DFT results

| formula | space group | case | functional | remark | volume [Å3/atom] |
|---|---|---|---|---|---|
| InYO2 | R-3m | - | DFT-PBEsol | - | 16.5 |
| Zr₂CAs | P6₃/mmc, no. 194 | - | hybrid DFT (HSE06) | - | 16.3 |
| Pb₄Cd₂Se₅Te | P3̄m1, no. 164 | (0001) biaxial strain, ε = +1.5% | DFT (r2SCAN) | - | 28.5 |
| MgCN₂ (magnesium cyanamide) | P6₃/mmc, no. 194 | - | PET-MAD-S 1.6 (machine-learned potential) | - | 10.9 |
| CsKLi₂Te₂ | P3̄m1, no. 164 | - | PBEsol+D3(BJ) | - | 29.9 |
| LiAlSe₂ (lithium aluminum selenide) | I4̄2d, no. 122 | - | r2SCAN0 | - | 22.9 |
| SrCa₃Zn₂ | P4mm, no. 99 | - | hybrid DFT (HSE06) | - | 32.9 |
| Sr₃CaSn₂O₈ | Pm, no. 6 | - | MACE-MPA-0 (machine-learned potential) | - | 14.9 |
| CsClF₆ | R3̄, no. 148 | - | DFT-PBEsol | doubtful | 17.7 |
| LaPtNiSi | R3m, no. 160 | - | DFT (r2SCAN) | - | 19.0 |
| VWPt2 | Cmmm | - | hybrid DFT (HSE06) | - | 14.5 |
| In₂AlGaP₂Sb₂ | Pm, no. 6 | - | PBEsol0+SOC | - | 26.3 |